Crystal, Symmetry, Functional, Mean first-shell distance ⟨R⟩ for the S site [Å]
ZrMo2S8, #12, r²SCAN+D3(BJ), 2.219
titanium disulphide (TiS2), #12, HSE06, 2.381
BaS6, #15, PBEsol, 2.050
ZnWS4, #13, PBEsol, 2.369
ZnCdS4, #14, PBEsol, 2.079
Mo3WS12, Cm, r²SCAN+rVV10, 2.264
Ba2BiSb3S8, #8, r²SCAN+D3(BJ), 2.617
C12H32N2S9, #5, rVV10, 1.509